First-principles data

An O atom (bonded to 3 In and 1 Zn at 1.99 to 2.36 Å) in amorphous phase of InGaZnO4 (3 K/ps quench) (quenched sample no. 3, free of defects) was studied in HSE06 on r²SCAN geometries (remark: such values missed their lab check; a learned potential made the glass), where its nuclear quadrupole coupling constant C_Q of ¹⁷O equals 3.35 MHz.